MgCd4S4Te in Imm2; WC (remark: doubtful); hole mass (harmonic mean over directions): 0.552 m_e
W2PbSrO8 in I-4; TPSS; hole mass (harmonic mean over directions): 2.273 m_e
C2H8BrN in C2/m; LDA; hole mass (harmonic mean over directions): 1.883 m_e
cubic CsPbCl3 in Pm-3m; SCAN; hole mass (harmonic mean over directions): 0.201 m_e
ZnSnSSe in P3m1; LAK; hole mass (harmonic mean over directions): 0.449 m_e
LiBC in P63/mmc; r2SCAN; hole mass (harmonic mean over directions): 0.561 m_e
SbCl5 in P63/mmc, P = 0.5 GPa; rev-vdW-DF2 (remark: doubtful); hole mass (harmonic mean over directions): 3.517 m_e
BaLaNO in R3m, -2.4% biaxial strain in the (0001) plane, other dimensions held; PBEsol; hole mass (harmonic mean over directions): 1.016 m_e; energy relative to the unstrained cell: 17.56 meV/atom; mean in-plane stress, positive in tension: -6.162 GPa
HfZr3Sr4O12 in P4/mmm, P = 2 GPa; PBEsol (remark: doubtful); hole mass (harmonic mean over directions): 1.218 m_e
Bi2MgO4 in C2/m, P = 6 GPa; LAK; hole mass (harmonic mean over directions): 0.886 m_e
Cu6SnMoS8 in F-43m; PBEsol; hole mass (harmonic mean over directions): 0.370 m_e
Nb4NaK3O12 in Im-3m, (111) biaxial strain, ε_∥ = -3.6%, ε_⊥ = 0; r2SCAN (remark: doubtful); hole mass (harmonic mean over directions): 1.426 m_e
V2Se3SH2 in Cm; rev-vdW-DF2; hole mass (harmonic mean over directions): 2.200 m_e; energy relative to the Pm order: -0.714 meV/atom
C2N4O4Se3 in C2/c; r2SCAN+D3(BJ)-ATM; hole mass (harmonic mean over directions): 3.735 m_e
SnTeS4 in P2/m, [100]–[010] shear strain: +4.5%; r2SCAN+D3(BJ) (remark: doubtful); hole mass (harmonic mean over directions): 0.590 m_e
BiSbOSe2 in Cmc21, in the unit cell of BiSbOS2; PBEsol; hole mass (harmonic mean over directions): 0.406 m_e